DFT results

1. Rb7LiSi8 (space group Pa-3): r²SCAN net magnetic moment 0.00 μB/atom
2. PdAuRe2N4 (space group P-6m2): r²SCAN volume 11.4 Å³/atom
3. Sr4As2Se (space group I-42d): r²SCAN shear modulus 25 GPa, Young's modulus 61 GPa
4. TiWO5 (space group C2/m): r²SCAN electronic permittivity by r2SCAN 5.31
5. WCoP (space group P-62m): r²SCAN (remark: the magnetic order is undecided) net magnetic moment 0.03 μB/atom
6. NaRhP2O7 (space group P21/c): r2SCAN+rVV10 bulk modulus 94 GPa
7. Sc10C5Sb4HF (space group P-3m1): r²SCAN density 4.90 g/cm³, energy above competing phases 9 meV/atom, cohesive energy 5.44 eV/atom, states at Fermi level 0.24 per eV per atom
8. Rb8Ce2GdTaS12 (space group C2): r2SCAN+rVV10 calculated band gap 1.12 eV